| Formula | Symmetry | Case | Method | Remark | Calculated E$_{g}$ [eV] |
|---|---|---|---|---|---|
| SnSi3 | Pmn21 | +1.8% shear strain between [010] and [100] | DFT-HSE06 | - | 0.75 |
| ordered Hf$_{0.5}$Ti$_{0.5}$Si | Pmc2$_{1}$ | uniaxially strained by -2% along [010] | revTPSS | - | 0.00 |
| ZrTiH2 | Pmmm | +2% uniaxial strain along [010] | DFT-r2SCAN | - | 0.00 |
| La$_{2}$Ag$_{4}$ZnAl | R$\bar{3}$m | - | DFT-PBE | - | 0.00 |
| Pb$_{2}$CGe | Cm | - | PW91 | - | 0.00 |
| LuGaO$_{3}$ | I4/mcm | - | HSE06@PBE | - | 5.32 |
| PbO | - | sheet, +1% uniaxial strain along a shortest lattice vector | rev-vdW-DF2 | - | 2.61 |
| PbSn$_{5}$C$_{6}$ | P3m1 | - | PBE0@PBE | - | 1.75 |
| Rb$_{4}$GeS$_{4}$ | P$\bar{4}$3m | -1.5% equibiaxial strain in (001) | HSE06@PBE | - | 3.44 |
| ordered K$_{0.5}$Na$_{0.5}$GaO$_{2}$ | P1 | - | HSE06@PBE | - | 4.68 |
| ordered Ga$_{0.5}$Al$_{0.5}$N | Pmn2$_{1}$ | - | PBE0@PBE | - | 4.94 |
| ordered TiMo$_{0.5}$W$_{0.5}$Fe$_{4}$ | P3m1 | - | DFT-PBEsol | doubtful | 0.00 |